Task: estimate the PBEsol+SOC result for RhNi₃(100) surface (I4/mmm) (slab thickness = 3.5 Å).
Answer: γ_surf 2.55 J/m^2